DFT results

* Si–H oxidation reaction between Si(OH)₃-H and CH3C(O)OOH in water, reactants plus 3 explicit H2O, etchant conc. 1 M, multistep oxidative route: r2SCAN-D4/SMD//B3LYP-D4 (remark: this method missed its lab check; in ωB97M-V/SMD it lies below a neighboring minimum, so is no barrier from that side) G_rel of the Si–O bond-forming, H-transfer transition state TS1 (25 °C, zero at separated reactants) 54.3 kJ/mol
* SiF₃-NHSiH₃ + NH₃ reaction in water (Si–N bond breaking, silicon nitride cluster model), extra explicit waters: 3, etchant: 1 M, mechanism: associative: ωB97M-V/C-PCM//B3LYP-D4 (remark: this method missed its lab check; no saddle was found, so a constrained structure stands in for it; in ωB97M-V/SMD it lies below a neighboring minimum, so is no barrier from that side) G_rel of the Si–O bond-forming, H-transfer transition state TS1 (25 °C, zero at separated reactants) 28.8 kJ/mol
* aqueous Ge-Si oxidation by CH3CO3H (SiGe cluster model: Ge(SiH₃)₂(OH)-SiH₃), reactants plus 3 explicit H2O, etchant conc. 1 M, multistep oxidative route: r2SCAN-D4/SMD//B3LYP-D4 (remark: this method missed its lab check; the vibrations don't confirm a saddle) relative Gibbs energy of TS1 (Si-O formation, 25 °C, separated reactants taken as zero) 66.7 kJ/mol
* Si–O bond hydrolysis of Si(OH)₃-OH in water, microsolvated by 3 additional waters, in pure water, associative channel: PBE0-D3(BJ)/SMD//B3LYP-D4 (remark: this method missed its lab check; in ωB97M-V/SMD it lies below a neighboring minimum, so is no barrier from that side) relative Gibbs energy of TS1 (Si-O formation, 25 °C, separated reactants taken as zero) 60.2 kJ/mol, Gibbs free energy of TS2 (2 H transfers) relative to the separated reactants at 25 °C 83.6 kJ/mol, ΔG‡ of TS3 (step with 2 H transfers) with respect to the separated reactants at 25 °C 83.4 kJ/mol
* aqueous Mo-O scission with H₂O₂ as the etching species (no O-O cleavage, MoO₂(OH)-OMoO₂OH cluster for MoO₃), 3 additional explicit waters, etchant concentration 1 mol/L, via initial coordination of the entering group to the metal: PBE0-D3(BJ)/SMD//B3LYP-D4 (remark: this method missed its lab check; no saddle was found, so a constrained structure stands in for it; includes the metal's uptake of water; the metal may hold too few waters; forms with a further bridge, which can be much lower, were left out) relative Gibbs energy of TS1 (Mo-O formation, 25 °C, separated reactants taken as zero) 16.1 kJ/mol
* the aqueous cleavage of the Ge-Ge bond of GeH(GeH3)F-GeH3 (a cluster model of germanium) by water, 3 further explicit waters, in pure water, associative path: LC-ωPBE-D3(BJ)/SMD//B3LYP-D4 (remark: this method missed its lab check; no saddle was found, so a constrained structure stands in for it; in ωB97M-V/SMD it lies below a neighboring minimum, so is no barrier from that side) relative Gibbs energy of TS1 (Ge-O formation, 25 °C, separated reactants taken as zero) 18.2 kJ/mol
* the aqueous cleavage of the Si-N bond of SiF3-N(SiH3)2 (a cluster model of silicon nitride) by water (helped by NH3), 3 further explicit waters, etchant at 1 mol/L, associative path: LC-ωPBE-D3(BJ)/SMD//B3LYP-D4 (remark: this method missed its lab check; no saddle was found, so a constrained structure stands in for it) relative Gibbs energy of TS1 (Si-O formation, 25 °C, separated reactants taken as zero) 36.3 kJ/mol
* aqueous Ge-O scission with H₃PO₄ as the etching species (GeF₃-OGe(OH)₃ cluster for GeO₂), extra explicit waters: 3, etchant: 1 M, mechanism: associative: ωB97M-V/C-PCM//B3LYP-D4 (remark: this method missed its lab check; no saddle was found, so a constrained structure stands in for it; in ωB97M-V/SMD it lies below a neighboring minimum, so is no barrier from that side) G_rel of the Ge–O bond-forming, H-transfer transition state TS1 (25 °C, zero at separated reactants) 15.8 kJ/mol
* scission of the Si–Si bond in the Si native oxide model cluster SiH(OSiH₃)(SiH₃)-SiH₃ by aqueous OH⁻, extra explicit waters: 3, etchant: 1 M, mechanism: associative: DLPNO-CCSD(T)/CBS//B3LYP-D4 plus ωB97M-V/SMD solvation (remark: this method missed its lab check; in ωB97M-V/SMD it lies below a neighboring minimum, so is no barrier from that side) G_rel of the Si–O bond-forming, H-transfer transition state TS1 (25 °C, zero at separated reactants) 41.7 kJ/mol
* cleavage of the Si–O bond by aqueous HF₂⁻ in the SiF₃-OSi(OSiH₃)₃ cluster model of SiO₂, extra explicit waters: 3, etchant: 1 M, mechanism: associative: LC-ωPBE-D3(BJ)/SMD//B3LYP-D4 (remark: this method missed its lab check; no saddle was found, so a constrained structure stands in for it) relative Gibbs energy of TS1 (Si-F formation, 25 °C, separated reactants taken as zero) 28.4 kJ/mol, relative Gibbs energy of TS4 (Si-O bond breaking, 25 °C, separated reactants set to zero) -16.4 kJ/mol
* oxidation of the Si-Si bond in the silicon cluster model SiH₂(OH)-SiH₂F by H₂O₂ in aqueous solution, reactants plus 3 explicit H2O, etchant conc. 1 M, multistep oxidative route: LC-ωPBE-D3(BJ)/SMD//B3LYP-D4 (remark: this method missed its lab check; in ωB97M-V/SMD it lies below a neighboring minimum, so is no barrier from that side) G_rel of the Si–O bond-forming, H-transfer transition state TS1 (25 °C, zero at separated reactants) 29.2 kJ/mol
* the aqueous oxidation of the Si-H bond of Si(OH)F2-H by H2O2, 3 further explicit waters, etchant at 1 mol/L, multistep oxidation: ωB97M-V/SMD//B3LYP-D4 (remark: this method missed its lab check; in ωB97M-V/SMD it lies below a neighboring minimum, so is no barrier from that side) G_rel of the Si–O bond-forming, H-transfer transition state TS1 (25 °C, zero at separated reactants) 35.5 kJ/mol
* aqueous cleavage of the B-O bond of B(OH)2-OSi(OH)3 (a cluster model of borosilicate glass) by H2O2 (keeping its O-O bond), extra explicit waters: 3, etchant: 1 M, mechanism: associative: ωB97M-V/SMD//B3LYP-D4 (remark: this method missed its lab check; in ωB97M-V/SMD it lies below a neighboring minimum, so is no barrier from that side) G_rel of the B–O bond-forming, H-transfer transition state TS1 (25 °C, zero at separated reactants) 47.1 kJ/mol
* the aqueous oxidation of the Ga-P bond of Ga(OH)2(H2O)-PH2 (a cluster model of GaP) by H2O2 with H3O⁺, 3 further explicit waters, etchant at 1 mol/L, its parts already together, multistep oxidation: ωB97M-V/C-PCM//B3LYP-D4 (remark: this method missed its lab check; probably too high, as this functional overestimates saddles with a long O-O bond; includes the metal's uptake of water; the metal may hold too few waters) Gibbs energy of the first transition state relative to the separated reactants (P-O forms, O-O breaks and 2 H transfers, 25 °C) 56.6 kJ/mol
* the aqueous oxidation of the Si-Si bond of Si(SiH3)F2-SiH3 (a cluster model of silicon) by H2O2 with HF, 3 further explicit waters, etchant at 1 mol/L, its parts already together, multistep oxidation: r2SCAN-D4/SMD//B3LYP-D4 (remark: this method missed its lab check; in ωB97M-V/SMD it lies below a neighboring minimum, so is no barrier from that side) G_rel of the Si–O bond-forming, H-transfer transition state TS1 (25 °C, zero at separated reactants) 27.4 kJ/mol
* the aqueous cleavage of the Si-Si bond of SiH2(OH)-Si(SiH3)2GeH3 (a cluster model of SiGe) by HF2⁻, 3 further explicit waters, etchant at 1 mol/L, associative path: LC-ωPBE-D3(BJ)/SMD//B3LYP-D4 (remark: this method missed its lab check; no saddle was found, so a constrained structure stands in for it) relative Gibbs free energy of TS1 (Si-O bond forming and 2 H transfers, 25 °C, separated reactants set to zero) 77.8 kJ/mol
* HF₂⁻ attack in water that opens the SiF₂O(SiH₂O) ring (a cluster mimicking strained SiO₂) at the Si–O bond of SiF₂-O, extra explicit waters: 3, etchant: 1 M, mechanism: associative: LC-ωPBE-D3(BJ)/SMD//B3LYP-D4 (remark: this method missed its lab check; no saddle was found, so a constrained structure stands in for it) relative Gibbs energy of TS1 (Si-O formation, 25 °C, separated reactants taken as zero) 32.7 kJ/mol
* the aqueous cleavage of the Si-Br bond of SiH2(SiH3)-Br (a cluster model of silicon after a halogen's etch) by water (helped by HF), 3 further explicit waters, etchant at 1 mol/L, associative path: ωB97M-V/SMD//B3LYP-D4 (remark: this method missed its lab check; no saddle was found, so a constrained structure stands in for it) relative Gibbs energy of TS1 (Si-O formation, 25 °C, separated reactants taken as zero) 32.1 kJ/mol
* the aqueous cleavage of the Si-Br bond of Si(SiH3)3-Br (a cluster model of silicon after a halogen's etch) by HO2⁻ (keeping its O-O bond), 3 further explicit waters, etchant at 1 mol/L, associative path: PBE0-D3(BJ)/SMD//B3LYP-D4 (remark: this method missed its lab check; no saddle was found, so a constrained structure stands in for it; in ωB97M-V/SMD it lies below a neighboring minimum, so is no barrier from that side) relative Gibbs energy of TS1 (Si-O formation, 25 °C, separated reactants taken as zero) 27.7 kJ/mol
* the aqueous cleavage of the Si-O bond of Si(OH)3-OSiH3 (a cluster model of SiO2) by H2O2 (keeping its O-O bond), 3 further explicit waters, etchant at 1 mol/L, associative path: r2SCAN-D4/SMD//B3LYP-D4 (remark: this method missed its lab check; in ωB97M-V/SMD it lies below a neighboring minimum, so is no barrier from that side) G_rel of the Si–O bond-forming, H-transfer transition state TS1 (25 °C, zero at separated reactants) 54.6 kJ/mol
* GeH(SiH₃)F-H + HF (Ge-H cleavage in water, SiGe cluster model), extra explicit waters: 3, etchant: 1 M, mechanism: associative: PBE0-D3(BJ)/SMD//B3LYP-D4 (remark: this method missed its lab check; in ωB97M-V/SMD it lies below a neighboring minimum, so is no barrier from that side) relative Gibbs free energy of TS1 (Ge-F bond forming and 2 H transfers, 25 °C, separated reactants set to zero) 35.6 kJ/mol
* cleavage of the Si–O bond by aqueous HF₂⁻ in the SiF₃-OSiF₃ cluster model of SiO₂, extra explicit waters: 3, etchant: 1 M, mechanism: associative: PBE0-D3(BJ)/SMD//B3LYP-D4 (remark: this method missed its lab check; no saddle was found, so a constrained structure stands in for it) G_rel of the Si–O bond-forming, H-transfer transition state TS1 (25 °C, zero at separated reactants) 60.9 kJ/mol
* the aqueous cleavage of the P-O bond of [PH(O)2-OCH2CH3]⁻ by OH⁻, 3 further explicit waters, etchant at 1 mol/L, associative path: DLPNO-CCSD(T)/CBS//B3LYP-D4 plus ωB97M-V/SMD solvation (remark: this method missed its lab check; in ωB97M-V/SMD it lies below a neighboring minimum, so is no barrier from that side; continuum solvation is poor at so high a charge) relative Gibbs energy of TS1 (P-O formation, 25 °C, separated reactants taken as zero) 122.5 kJ/mol, free energy of the second transition state (P–O bond breaking and hydrogen transfer) with respect to the isolated reactants at 25 °C 122.5 kJ/mol
* Si-Si oxidation step for Si in HCl/H₂O₂/H2O solution (cluster model: Si(SiH₃)F₂-SiH₃), 3 extra explicit H2O, preassociated etchant at 1 mol/L, multistep oxidation: ωB97M-V/C-PCM//B3LYP-D4 (remark: this method missed its lab check; in ωB97M-V/SMD it lies below a neighboring minimum, so is no barrier from that side) G_rel of the Si–O bond-forming, H-transfer transition state TS1 (25 °C, zero at separated reactants) 60.0 kJ/mol